Simulation summary

Formula & Space group & Theory & Result \\
\hline
monoclinic Ni$_{7}$Si$_{3}$ & C2/m & DFT-r2SCAN & 3d orbital population per Ni atom (occupied states) 8.9; mean energy of the filled nickel 3d states measured from the Fermi level -2.41 eV; 3p orbital population per Si atom (occupied states) 3.1; mean energy of the filled silicon 3p states measured from the Fermi level -5.20 eV \\
hexagonal GdPtAs & P6$_{3}$/mmc & DFT-r2SCAN & 5d orbital population per Gd atom (occupied states) 2.0; mean energy of the filled gadolinium 5d states measured from the Fermi level -3.21 eV; 4f orbital population per Gd atom (occupied states) 7.1; mean energy of the filled gadolinium 4f states measured from the Fermi level -5.58 eV; 5d orbital population per Pt atom (occupied states) 8.9; mean energy of the filled platinum 5d states measured from the Fermi level -3.68 eV \\
triclinic Pd$_{4}$Au$_{2}$Al & P1 & DFT-r2SCAN & 4d orbital population per Pd atom (occupied states) 9.4; mean energy of the filled palladium 4d states measured from the Fermi level -2.65 eV; 5d orbital population per Au atom (occupied states) 9.7; mean energy of the filled gold 5d states measured from the Fermi level -4.31 eV; 3p orbital population per Al atom (occupied states) 2.0; mean energy of the filled aluminum 3p states measured from the Fermi level -4.09 eV \\
tetragonal Ba$_{4}$ZnTiTa$_{2}$O$_{12}$ & I4$_{1}$/amd & DFT-r2SCAN & 5p orbital population per Ba atom (occupied states) 5.9; centroid of the occupied Ba 5p PDOS (E$_{VBM}$ = 0) -10.58 eV; 3d orbital population per Zn atom (occupied states) 9.9; centroid of the occupied Zn 3d PDOS (E$_{VBM}$ = 0) -4.36 eV; 3d orbital population per Ti atom (occupied states) 2.0; centroid of the occupied Ti 3d PDOS (E$_{VBM}$ = 0) -3.40 eV \\
orthorhombic PtAgAu$_{2}$ & Cmmm & DFT-r2SCAN & 5d orbital population per Pt atom (occupied states) 9.2; mean energy of the filled platinum 5d states measured from the Fermi level -2.56 eV; 4d orbital population per Ag atom (occupied states) 9.9; mean energy of the filled silver 4d states measured from the Fermi level -4.60 eV; 5d orbital population per Au atom (occupied states) 9.7; mean energy of the filled gold 5d states measured from the Fermi level -4.27 eV \\
monoclinic NaVTe$_{2}$ & C2/m & r²SCAN+rVV10 & 3d orbital population per V atom (occupied states) 3.8; mean energy of the filled vanadium 3d states measured from the Fermi level -1.46 eV; 5s orbital population per Te atom (occupied states) 1.8; mean energy of the filled tellurium 5s states measured from the Fermi level -10.97 eV; 5p orbital population per Te atom (occupied states) 4.7; mean energy of the filled tellurium 5p states measured from the Fermi level -2.59 eV \\
rhombohedral Mg$_{4}$Ag$_{3}$Au & R-3m & DFT-r2SCAN & 4d orbital population per Ag atom (occupied states) 9.9; mean energy of the filled silver 4d states measured from the Fermi level -5.41 eV; 5d orbital population per Au atom (occupied states) 9.8; mean energy of the filled gold 5d states measured from the Fermi level -5.08 eV \\
Ni2Pd6Pt & C2/m & DFT-r2SCAN & 3d orbital population per Ni atom (occupied states) 8.6; mean energy of the filled nickel 3d states measured from the Fermi level -2.31 eV; 4d orbital population per Pd atom (occupied states) 9.3; mean energy of the filled palladium 4d states measured from the Fermi level -2.79 eV; 5d orbital population per Pt atom (occupied states) 9.0; mean energy of the filled platinum 5d states measured from the Fermi level -2.85 eV \\
Ba3Pt & Cmmm & r²SCAN+rVV10 & 5p orbital population per Ba atom (occupied states) 6.0; mean energy of the filled barium 5p states measured from the Fermi level -14.37 eV; 5d orbital population per Pt atom (occupied states) 9.5; mean energy of the filled platinum 5d states measured from the Fermi level -3.10 eV \\
orthorhombic TlInCl$_{2}$ & Amm2 & r²SCAN+rVV10 & 6s orbital population per Tl atom (occupied states) 1.9; centroid of the occupied Tl 6s PDOS (E$_{VBM}$ = 0) -4.50 eV; 6p orbital population per Tl atom (occupied states) 0.9; 5s orbital population per In atom (occupied states) 1.7; centroid of the occupied In 5s PDOS (E$_{VBM}$ = 0) -2.84 eV; 5p orbital population per In atom (occupied states) 1.0 \\
C14H18BrNOS & P21 & r²SCAN+rVV10 & 2p orbital population per N atom (occupied states) 3.7; centroid of the occupied N 2p PDOS (E$_{VBM}$ = 0) -5.31 eV; 3p orbital population per S atom (occupied states) 4.0; centroid of the occupied S 3p PDOS (E$_{VBM}$ = 0) -2.17 eV; 4p orbital population per Br atom (occupied states) 5.0; centroid of the occupied Br 4p PDOS (E$_{VBM}$ = 0) -2.19 eV \\
rhombohedral InHf$_{4}$Te$_{8}$ & R-3m & r²SCAN+rVV10 & 5s orbital population per In atom (occupied states) 1.7; mean energy of the filled indium 5s states measured from the Fermi level -4.21 eV; 5p orbital population per In atom (occupied states) 1.3; 5d orbital population per Hf atom (occupied states) 2.9; 5s orbital population per Te atom (occupied states) 1.7; mean energy of the filled tellurium 5s states measured from the Fermi level -11.71 eV \\
rhombohedral Ba$_{2}$MgNiIn$_{6}$ & R-3m & DFT-r2SCAN & 5p orbital population per Ba atom (occupied states) 6.0; mean energy of the filled barium 5p states measured from the Fermi level -14.31 eV; 3d orbital population per Ni atom (occupied states) 9.0; mean energy of the filled nickel 3d states measured from the Fermi level -1.88 eV; 5s orbital population per In atom (occupied states) 1.3; mean energy of the filled indium 5s states measured from the Fermi level -5.37 eV \\
Co(O2)F4 & P-1 & r²SCAN+U+rVV10 & 3d orbital population per Co atom (occupied states) 6.6; mean energy of the filled cobalt 3d states measured from the Fermi level -4.97 eV; 2p orbital population per O atom (occupied states) 3.5; mean energy of the filled oxygen 2p states measured from the Fermi level -6.38 eV; 2p orbital population per F atom (occupied states) 5.6; mean energy of the filled fluorine 2p states measured from the Fermi level -2.76 eV \\
monoclinic Ca$_{5}$Cu$_{2}$ & C2/c & DFT-r2SCAN & 3d orbital population per Cu atom (occupied states) 9.9; mean energy of the filled copper 3d states measured from the Fermi level -2.96 eV \\
rhombohedral Tl$_{6}$PbCl$_{8}$ & R-3 & r²SCAN+rVV10 & 6s orbital population per Tl atom (occupied states) 1.9; centroid of the occupied Tl 6s PDOS (E$_{VBM}$ = 0) -3.19 eV; 6p orbital population per Tl atom (occupied states) 0.8; 6s orbital population per Pb atom (occupied states) 1.9; centroid of the occupied Pb 6s PDOS (E$_{VBM}$ = 0) -6.01 eV; 6p orbital population per Pb atom (occupied states) 1.3 \\